Simulation summary

DFT-r2SCAN predicts that ordered Si0.75Ge0.25N (Pm) has a mean nearest-neighbour (NN) distance of silicon for a coordination number of 3 of 1.744 angstrom and a mean nearest-neighbour (NN) distance of germanium for a coordination number of 3 of 1.842 angstrom.